First-principles data

According to HSE06 hybrid DFT, a Si dangling bond (backed by two O and one Si) with added OH near the interface of SiO2 on Si(001) (model 2) (0.9 Å into the amorphous SiO2 from interface 1) (remark: one site in one model; shallow levels aren't counted; a lower structure may be missing) has a charge state stable for all Fermi levels in the Si band gap of 0.00 e.
According to TASK, an O-decorated regular Si-Si bond near the Si4O5N2/Si(001) interface (0.1 Å deep in a-Si4O5N2, measured from interface 2) (remark: one site in one model; shallow levels aren't counted; the defect moves or rebonds away from this site) has a charge state stable for all Fermi levels in the Si band gap of 0.00 e.